[r2SCAN+rVV10//rev-vdW-DF2] Ir(acac)3 adsorbed on Si-terminated IrSi(011) (axes b < a < c), acac: acetylacetonate (remark: the same calculation in rev-vdW-DF2 missed its lab check): ΔE_ads (negative for stable adsorption) = -2.53 eV, formation energy w.r.t. Ir(s) + CH4(g) + H2O(g) + H2(g) = 16.79 eV
[rev-vdW-DF2] Ta(NtBu)(NEt2)3 adsorbed on bare Ru(0001), coverage 0.63 per nm², intact (remark: the same calculation in r2SCAN+rVV10 missed its lab check): binding energy to the surface (negative if bound) = -2.77 eV
[RPBE-D3//r2SCAN+rVV10] HfCl4 adsorbed on zinc-blende ZnS(110), with one H2S for each top Zn, a third of them split into SH and H, coverage 0.82 per nm², intact (remark: not checked against measurements; at best metastable, as a reacted form is lower in r2SCAN+rVV10): binding energy to the surface (negative if bound) = -0.75 eV
[r2SCAN+rVV10] Si(OEt)4 adsorbed on amorphous Al2O3 with 7.2 F per nm², coverage 0.45 per nm², intact (remark: not checked against measurements; one small patch, and a learned potential made the glass; the surface is metastable, as it has a lower form): binding energy to the surface (negative if bound) = -2.25 eV
[ωB97M-V//r2SCAN+rVV10] thiophene adsorbed on α-quartz SiO2(0001) with 9.7 geminal silanols per nm², coverage 0.70 per nm², intact (remark: the same calculation in r2SCAN+rVV10 missed its lab check): binding energy to the surface (negative if bound) = -0.40 eV
[rev-vdW-DF2] Al-terminated RuAl(100) slab with adsorbed cyclo[C(CHCH3)CHCHCHCH] (remark: this method missed its lab check): ΔE_ads (negative for stable adsorption) = -2.64 eV, formation energy ΔE_f with respect to gaseous CH4 and H2 = 5.63 eV
[rev-vdW-DF2] TiN(111) with a full layer of F in place of the next N layer, with adsorbed SiH4, coverage 1.08 per nm², intact (remark: not checked against measurements; an idealized termination): binding energy to the surface (negative if bound) = -0.17 eV
[RPBE//rev-vdW-DF2] Co(tmeda)Cl2 adsorbed on Co/Si-terminated CoSi(100) precovered with 16.6 Si per nm², 1.56 nm² cell, tmeda: tetramethylethylenediamine (remark: the same calculation in rev-vdW-DF2 missed its lab check on clean surfaces; the surface itself rearranges; the layer rearranges into a lower form than its reference; an adsorbed state may be short-lived): ΔE_ads (negative for stable adsorption) = -0.74 eV
[HSE06-D3//r2SCAN+rVV10] TaCl5 on H-terminated Si0.5Ge0.5(100)-(2×1), with one H per dimer atom, coverage 0.82 per nm², intact (remark: not checked against measurements; one random arrangement of the alloy): binding energy to the surface (negative if bound) = -1.06 eV
[rev-vdW-DF2] CH3CCH on the silicon-terminated (021) surface of C49-phase TiSi2 (lattice parameters a < c < b) (remark: this method missed its lab check): ΔE_ads (negative for stable adsorption) = -2.24 eV, formation energy ΔE_f with respect to gaseous CH4 and H2 = 2.60 eV
[vdW-DF2] 1-methoxy-2-methyl-2-propanol adsorbed on bare Cu(111), coverage 1.14 per nm², intact (remark: the same calculation in r2SCAN+rVV10 missed its lab check): binding energy to the surface (negative if bound) = -0.57 eV
[HSE06-D3//r2SCAN+rVV10] SiMeCl3 adsorbed on Si(100)-(2×1), with one OH and one H on each dimer, and every OH on the same side of the row, coverage 0.85 per nm², intact (remark: not checked against measurements; the clean slab may have lower forms): binding energy to the surface (negative if bound) = -0.52 eV